Calculated properties

[r2SCAN+U and HSE06] grattarolaite (Fe3O3(PO4)) in R3m: static dielectric constant κ = 11
[r2SCAN and r2SCAN+rVV10] TeSe2 in C2: static dielectric constant κ = 20
[r2SCAN and HSE06] BaCuTeO6 in P312: static dielectric constant κ = 13
[DFT (r2SCAN)] HfZrON2 in I4mm: static dielectric constant κ = 13
[r2SCAN+U and HSE06] Co3MnS4 in P-43m: static dielectric constant κ = 8
[r2SCAN+U and HSE06] CaMn(SeO4)2 in I-4m2: static dielectric constant κ = 10
[DFT (r2SCAN)] Nd3InS6 in Pnnm: static dielectric constant κ = 23
[DFT (r2SCAN)] Ba3ZnTiWO9 in P63mc: static dielectric constant κ = 24
[r2SCAN+rVV10 and PBEsol+U] CsMnBi in P4/nmm: static dielectric constant κ = 13
[DFT (r2SCAN)] Li2SiO3 in Cmc21: static dielectric constant κ = 6; vs measured: static permittivity 6.7 (1 kHz to 10 MHz)
[r2SCAN and HSE06] Li3Nb4O12 in P1: static dielectric constant κ = 39
[r2SCAN+U and HSE06] SrCoAsO6 in P312: static dielectric constant κ = 14
[DFT (r2SCAN)] YSc3O6 in Ia-3: static dielectric constant κ = 17
[r2SCAN and r2SCAN+rVV10] WMo3Se2S6 in P3m1: static dielectric constant κ = 12
[DFT (r2SCAN)] Ba4AgAuO6 in Cmcm: static dielectric constant κ = 16
[r2SCAN and r2SCAN+rVV10] vacancy-ordered double perovskite rubidium hexabromopalladate: static dielectric constant κ = 8
[DFT (r2SCAN)] Sb4O5Br2 in P21/c: static dielectric constant κ = 26
[r2SCAN+U and HSE06] CaFeSi2O6 in C2/c: static dielectric constant κ = 9; vs measured: static permittivity 8.99 (hedenbergite, diopside type)
[DFT (r2SCAN)] Ba2P2TeO9 in P-1: static dielectric constant κ = 12
[DFT (r2SCAN)] Ag2Zn(SCN)4 in C2/c: static dielectric constant κ = 5
[r2SCAN and r2SCAN+rVV10] NaScCl4 in Pbcn: static dielectric constant κ = 7
[DFT (r2SCAN)] PbTi2O5 in Pmmn: static dielectric constant κ = 30
[DFT (r2SCAN)] La3Si6N11 in P4bm: static dielectric constant κ = 14
[r2SCAN+U and HSE06] beta-ferrous sulfate: static dielectric constant κ = 8; vs measured: FeSO4 (phase not stated): static permittivity 14.2 (288 K)
[DFT (r2SCAN)] Tl2Zr3OF12 in R-3m: static dielectric constant κ = 16
[r2SCAN and r2SCAN+rVV10] Au3VSe4 in P-43m: static dielectric constant κ = 10
[DFT (r2SCAN)] FeSi-type OsSi in P213: static dielectric constant κ = 33
[r2SCAN+rVV10 and HSE06] SrMn2Sb2 in P-3m1: static dielectric constant κ = 13
[r2SCAN and r2SCAN+rVV10] Ga2Te2Se in Cc: static dielectric constant κ = 12
[DFT (r2SCAN)] Sr3(BO3)2 in R-3c: static dielectric constant κ = 10
[r2SCAN and r2SCAN+rVV10] BaYAgS3 in P21/m: static dielectric constant κ = 13
[DFT (r2SCAN)] Li3AlGeO5 in Pna21: static dielectric constant κ = 6